formula; space group; system; theory; remark; result
hydroxylated rutile SnO2(110), with 4.7 terminal OH and 4.7 bridging OH per nm²; -; "Si atom (in Cl5Si2; bonded to 2 Cl and Si, and to O of the surface) of the adsorbed product of the step O-H* + Si2Cl6 → O-Si(SiCl3)Cl2* + HCl (SiCl3 = trichlorosilyl), coverage 0.78 per nm²"; r2SCAN+rVV10; the product may have lower forms; "shortest Si-Cl bond distance 2.04 Å; Si-Cl bond length (max) 2.07 Å; d(Si–Si) 2.33 Å; length of the Si-O bond to the substrate 1.60 Å; vertical offset Δz from the highest non-H atom of the pre-adsorption surface 1.5 Å"
distorted form of the adsorbate-free c-TaN(100) surface; -; C atom (bonded to 3 H and O) of intact adsorbed SiMe3(OMe), coverage 0.65 per nm²; RPBE ΔSCF on r2SCAN+rVV10 geometries; "its lab check passed, but had no case like this; the thin slab distorts; the surface is metastable, as it has a lower form; the slab is probably too thin, so it may be 0.4 eV off; at best metastable, as a reacted form is lower"; C 1s binding energy (referenced to the Fermi level, calibrated to one measured line) 287.44 eV
wurtzite AlN; P63mc; Zn on Al's site next to Zr on Al's site, charge -1, spin 1/2, about Cs symmetry, nucleus: N with 3 Al at 1.86 to 1.87 Å and 1 Zr at 2.26 Å, 2.26 Å from the atom with the most spin; DFT-HSE06; -; "smallest-magnitude principal value of the ¹⁴N hyperfine tensor 0.07 MHz; ¹⁴N principal hyperfine coupling constant (middle by magnitude) -3.97 MHz; largest-magnitude principal value of the ¹⁴N hyperfine tensor -4.41 MHz; core-polarization contribution to the ¹⁴N isotropic hyperfine coupling constant -0.46 MHz"
zincblende ZnS; F-43m; antisite sulfur on the zinc sublattice (S_Zn), charge +2, atom: S with 2 S at 1.99 to 2.13 Å, part of the defect; DFT-r2SCAN; -; "ground-state q_Bader(S) -0.05 e; Bader charge difference Δq of S (defective minus pristine crystal) 0.89 e"
α-cristobalite SiO2(101) with 4.9 Q³ silanols/nm²; -; "N atom (in C9H16HfN2; bonded to 2 C and Hf; accepting an H bond from O) of the adsorbed product of the step O-Hf(C5H5)(NMe2)2* + H → O-Hf(C5H5)(NMe2)(NMeCH2)* + H2 (earlier: HfCp(NMe2)3 binds at O-H and loses NMe2 as HNMe2), coverage 0.61 per nm²"; r2SCAN ΔSCF on r2SCAN+rVV10 geometries; "not checked against measurements; the product may have lower forms"; "core-level shift of N 1s, referenced to N bonded to 2 C and Hf in isolated HfCp(NMe2)3, mean of 3 such atoms 0.63 eV; initial-state term of the N 1s BE shift, ref. N bonded to 2 C and Hf in gaseous HfCp(NMe2)3 (average of 3 such atoms) 1.14 eV; final-state component of the N 1s XPS shift relative to N with 2 C and Hf neighbors in gaseous cyclopentadienyltris(dimethylamido)hafnium, a mean over 3 such atoms -0.51 eV"
the reaction Ni(tmeda)Cl2* + SiCl3* → Ni(tmeda)Cl* + SiCl4* on Ni/Si-terminated NiSi(010) (axes b < a < c); -; tmeda: tetramethylethylenediamine; rev-vdW-DF2; this method missed its lab check; Ea relative to separately adsorbed reactants 1.58 eV
the reaction 2 MoOCl4(g) + 3 SiH4(g) → Mo(s) + MoO2Cl2(g) + 3 SiCl2(g) + 6 H2(g); -; -; ωB97M(2) with measured sublimation enthalpies; the same calculation in ωB97M-V missed its lab check; heat of reaction at 298 K (ΔH) -0.70 eV
amorphous In-Ga-Zn-O (In:Ga:Zn = 5:1:3); -; "In atom (bonded to 6 O; 3.95 Å from the defect) at an O vacancy holding one H (charge +1; as H on metal; the missing O was bonded to 2 In and 2 Zn; nearest metals In at 1.9 Å, Zn at 2.0 Å, Zn at 2.4 Å, In at 2.6 Å and Ga at 3.5 Å)"; LAK on r2SCAN geometries; "such values missed their lab check, which had only other elements; a learned potential made the glass"; ¹¹⁵In nuclear quadrupole coupling constant (C_Q) 190 MHz
gaseous MoO2(OH)2; -; name: dihydroxodioxomolybdenum; binary-encounter-Bethe (BEB) theory on G0W0 levels//ωB97X-D3(BJ); not checked against measurements; "total electron ionization cross section at 12 eV 0.0210 Å²; total electron ionization cross section at 15 eV 0.825 Å²; total electron ionization cross section at 20 eV 3.09 Å²; total electron ionization cross section at 30 eV 6.50 Å²; total electron ionization cross section at 50 eV 9.81 Å²; total electron ionization cross section at 70 eV 11.0 Å²"
single Zr adatom at a triangular-microfacet step edge (B step) on the (111) face of Ir; -; -; transition-state theory on PBEsol with r2SCAN+rVV10's prefactor; the same calculation in r2SCAN+rVV10 missed its lab check on barriers; "single-path rate of adatom descent at the step via the hopping mechanism at 25 °C 0.069 s⁻¹; single-path rate of adatom descent at the step via the hopping mechanism at 100 °C 36 s⁻¹; single-path rate of adatom descent at the step via the hopping mechanism at 250 °C 45000 s⁻¹; single-path rate of adatom descent at the step via the hopping mechanism at 400 °C 2.3e+06 s⁻¹"
Si-doped 2H-WSe2 (P63/mmc) with 2.08% of Se sites substituted (6.7×10²⁰ cm⁻³); -; bulk layered crystal, periodic array of neutral dopants, at the undoped r2SCAN+rVV10 lattice, no spin-orbit coupling; LAK on r2SCAN+rVV10 geometries; not checked against measurements; "energy of the lowest VBM-derived level in the doped crystal relative to the undoped VBM -0.074 eV; SW of the lowest VBM sublevel 86 %; doping-induced shift of the second-lowest sublevel of the split valence band edge 0.813 eV; spectral weight of the second-lowest sublevel of the split valence band edge 12 %"
2D Ge2SSe (SnS prototype), top Ge+S, bottom Ge+Se; -; in a form with the polar displacement turned along the zigzag axis, on the polar form's lattice; r2SCAN+rVV10; "not checked against measurements; the gap closes away from the polar form, so it's sensitive to the k-mesh"; relative energy E_rel with the polar configuration as reference 725.94 meV per 4-atom cell
reaction Sc(N(CH3)2)3(g) + SiH4(g) → ScSi(s) + 3 CH3NCH2(g) + 7/2 H2(g); -; -; ωB97M-V with measured sublimation enthalpies and rev-vdW-DF2's formation energy of the solid; this method missed its lab check; heat of reaction at 298 K (ΔH) 2.07 eV
Si(111), with one H on each top Si atom; -; "etch step Br2(g) → Br (on a further H) + Br (on a further Si), with the surface's Si-Si and Si-H parted, which frees HBr, with the surface's Si-H formed (the first reaction of Br2 near the Si-Si back bond of (*Si)2SiBr2; once the site has reacted with 1 HBr), 1.15 nm² cell"; r2SCAN+rVV10; -; "Br···Br separation in the transition state, a bond that is broken 2.69 Å; lower bound for the TS imaginary mode (magnitude) 312 1/cm"
reaction AlH3(N(CH3)3)* → AlH3* + N(CH3)3* on Al-terminated RuAl(100) precovered with 2.5 acac per nm²; -; 1.61 nm² cell, acac: acetylacetonate; rev-vdW-DF2; "this method missed its lab check on clean surfaces' barriers; the barrier may be too high, as the path starts above the reactants' lowest state"; "forward barrier Ea,fwd, referenced to the adsorbed reactant 1.00 eV; transition-state energy referenced to the vapor-phase reactant -0.75 eV"
zinc-blende SiGe; F-43m; interstitial F next to interstitial O, an ordered alloy, charge 0, spin 1/2, about Cs symmetry, nucleus: F with 1 Si at 1.69 Å, part of the defect, 4.48 Å from the atom with the most spin; r2SCAN on HSE06 geometries; "this charge is never the stable one; sensitive to the k-mesh"; spin-up minus spin-down electron count in the atom's Voronoi cell 0.010 electrons
ferroelectric orthorhombic HfO2; -; scandium–nitrogen complex (Sc_Hf–N_O), charge +3, spin 1/2, on the O site with 3 Hf at a mean 2.10 Å, about C1 symmetry, nucleus: Hf with 7 O at 2.08 to 2.30 Å, 3.05 Å from the atom with the most spin; r2SCAN on HSE06 geometries; "the electron may be partly the host's own; the isotropic part lacks core polarization"; "isotropic hyperfine coupling constant of ¹⁷⁷Hf 28.1 MHz; ¹⁷⁷Hf dipolar HFC A_dip (A∥ = A_iso + 2A_dip) 3.36 MHz"
hydrogen transfer to the surface (Si3H8* → SiH3SiH2SiH2* + H*) on tetragonal WSi2(112) with Si termination and an initial Si adatom density of 14.5 nm⁻²; -; 1.24 nm² cell; harmonic transition-state theory on rev-vdW-DF2; "this method missed its lab check on clean surfaces' barriers; the surface itself rearranges; an adsorbed state may be short-lived; the barrier may be far too high, as the path may not begin at the reactant's lowest pose; the search may have missed a lower arrangement of the layer"; log10(k_rev/s⁻¹) at 300 °C, per site at unit coverages -2.7
polar orthorhombic (Pca21) HfO2 with La on 3.12% of the cation sites and P on 3.12% of the cation sites; -; stress-free, one quasi-random Hf30LaPO64 cell; r2SCAN+rVV10; -; "cell volume per cation 33.59 Å³; average anion off-centring along the polar direction, relative to the fluorite sites 0.257 Å"
Al3InAs4; P-43m; boron at the arsenic position (B_As), an ordered alloy, with the pure elements as reservoirs; DFT-HSE06; not checked against measurements; "energy of defect formation with the Fermi level at the gap centre 3.03 eV; equilibrium charge state for a mid-gap Fermi level -2 e; formation energy at the VBM for charge state 0 4.03 eV; formation energy at the VBM for charge state -2 5.18 eV"
Cu(hfac)(cod) adsorbed on Al-terminated θ-CuAl2(001) precovered with 1.6 CH3CH(CH2)CH3 per nm²; -; 1.83 nm² cell, cod: 1,5-cyclooctadiene, hfac: hexafluoroacetylacetonate; rev-vdW-DF2; "the surface itself rearranges; an adsorbed state may be short-lived; it may split as it lands; the layer has a lower arrangement that the search missed"; "adsorbate Cu–O bond length 2.14 Å; max. C-F bond length (adsorbate) 1.37 Å"
bare Cu(110); -; reaction SiH2Cl2 → SiH2Cl* + Cl* (dissociative adsorption), 1.08 nm² cell; RPBE//r2SCAN+rVV10; "r2SCAN+rVV10 missed its lab check on barriers; a lower path may exist"; "activation energy from the adsorbed state 0.05 eV; ΔETS with reactants at infinite separation as reference 0.42 eV; overall activation energy, largest rise from any state to a later one 0.42 eV"
amorphous In-Ga oxide (In:Ga = 2:1); -; "Ga atom (with a share of the trapped electrons; neighbours O at 1.84, 1.86 and 1.94 Å; nearest metal In at 2.58 Å; 1.94 Å from the defect) at an O vacancy holding one H (charge -1; as H on metal; the missing O was bonded to 2 In and 2 Ga; nearest metals In at 1.9 Å, Ga at 1.9 Å, Ga at 2.1 Å, In at 2.6 Å and Ga at 3.5 Å)"; r2SCAN ΔSCF; "not checked against measurements; a learned potential made the glass; metals trap two of the electrons, and in HSE06 such forms are almost never as stable as charge +1; without the cell's charged background, about 0.2 eV higher per unit of positive charge"; Ga 2p core-level binding energy shift relative to the Ga average in the defect-free film -0.30 eV
ZrHfO4; P21; tantalum at the hafnium position (Ta_Hf), an ordered alloy; r2SCAN with HSE06 band edges; "a further charge may be stable; the carriers may be the host's own; a charge may not be stable; this method missed its lab check"; lowest stable net charge -5 e
O interstitial near the Al2SiO5/GaN(0001) interface; -; 1.3 Å into the GaN from interface 2, the N face, (000-1), of GaN against Al2SiO5, bonded to 4 Ga at charge +2, bonded to 3 Ga at charge -2; HISS; "one site in one model; includes a wider rearrangement of the stack; the defect moves or rebonds away from this site; its depth differs with its charge; the same calculation in HSE06 missed its lab check"; effective U for charge state +1 -0.47 eV
SiF3-OSi(OH)F2 + H2O + H3PO4 (aq), TS3 of Si-O hydrolysis, SiO2 cluster model; -; "3 further explicit waters, etchant at 1 mol/L, associative path; at this point: H transfer"; B3LYP-D4/C-PCM; -; "Si–O(leaving group) distance 1.925 Å; magnitude of the imaginary wavenumber 291 1/cm"
interstitial H near Si3N4 on polar GaN faces; -; 4.7 Å into the amorphous Si3N4 from interface 2, the N face, (000-1), of GaN against Si3N4, bonded to 1 N at charge +1, bonded to 1 Si at charge -1; DFT-HSE06; "one site in one model; this method missed its lab check; includes rebonding"; mass-weighted displacement ΔQ between charge states +1 and -1 10.3 amu^½ Å
zincblende GaAs; -; gold interstitial (Au_i), charge +1, no free-carrier scattering, 1e20 defects/cm³; HSE06 (partly with r2SCAN force constants) + T-matrix and Boltzmann transport; "the same calculation in r2SCAN missed its lab check on dopants that give free carriers; the defect's scattering is probably a little low; rough, as an atom is too loosely held to be harmonic"; "average rate of phonon scattering by defects at 0.5 THz 0.20 ns⁻¹; average rate of phonon scattering by defects at 1 THz 89 ns⁻¹; average rate of phonon scattering by defects at 1.5 THz 69 ns⁻¹; average rate of phonon scattering by defects at 2 THz 66 ns⁻¹; average rate of phonon scattering by defects at 3 THz 74 ns⁻¹; average rate of phonon scattering by defects at 4 THz 82 ns⁻¹"
AlNi; Pm-3m; vacancy-mediated cadmium diffusion, on Ni's site, paired with a vacancy of Ni; DFT-r2SCAN; "not checked against measurements; an upper bound; activation energies built on it missed their lab check"; "Em (3D) 2.79 eV; highest saddle-point energy for solute jumps, relative to the most stable solute–vacancy pair 1.29 eV"
amorphous In-Zn oxide (In:Zn = 1:2); -; "O atom (bonded to 4 Zn; 2.64 Å from the defect) at an O vacancy with one H 2.5 Å away (charge -1; as H on metal; the missing O was bonded to 1 In and 3 Zn; the metals nearest to the vacant site are In at 1.6 Å, Zn at 1.8 Å, Zn at 1.8 Å, Zn at 2.1 Å and In at 3.4 Å)"; LAK on r2SCAN geometries; "such values missed their lab check; a learned potential made the glass; it may ionize in a larger cell; metals trap two of the electrons, and in HSE06 such forms are almost never as stable as charge +1"; NQCC C_Q for ¹⁷O -1.80 MHz
transition state for conversion of Nb(OH)F4 and H2O into Nb(OH)2F3 and HF by homogeneous vapor-phase protonolysis; -; singlet path; ωB97X-D3(BJ); -; "distance between the Nb and F atoms of the bond being broken 2.31 Å; Nb–F Mayer BO (bond being broken) 0.34; distance between the H and O atoms of the bond being broken 1.39 Å; H–O Mayer BO (bond being broken) 0.28; Nb-O distance (forming bond) 2.03 Å; Mayer bond order of the developing niobium–oxygen bond 0.75"
amorphous Ga-Zn oxide (Ga:Zn = 5:1); -; "O atom (bonded to 3 Ga; 3.70 Å from the defect) at interstitial H (charge +1; as a hydroxyl; nearest metals Ga at 2.3 Å, Ga at 2.5 Å, Zn at 2.6 Å, Ga at 2.6 Å and Zn at 3.1 Å)"; LAK on r2SCAN geometries; "such values missed their lab check; a learned potential made the glass"; NQCC C_Q for ¹⁷O 5.40 MHz